Calculated properties

Cd$_6$SSe$_4$Te (space group Cm, No. 8)
functional: PBEsol
volume: 28.6 Å³ per atom

AlGaInO$_6$Sc (space group R3, No. 146)
functional: MACE-MPA-0 (machine-learned potential)
volume: 10.9 Å³ per atom